At the rev-vdW-DF2 level, iPrOH adsorbed on bare TiN(111), ending in Ti (coverage 1.08 per nm², intact) (remark: at best metastable, as a reacted form is lower in r2SCAN+rVV10) shows a shortest interfacial O-Ti bond, adsorbate O to substrate Ti of 2.30 Å. At the optB88-vdW level, WOCl$_4$ on unpassivated C54-TiSi$_2$(001) (adsorbed as the whole molecule, 0.64 per square nanometre) (remark: the thin slab distorts; the surface is metastable, as it has a lower form) shows a shortest interfacial O-Ti bond, adsorbate O to substrate Ti of 1.86 Å.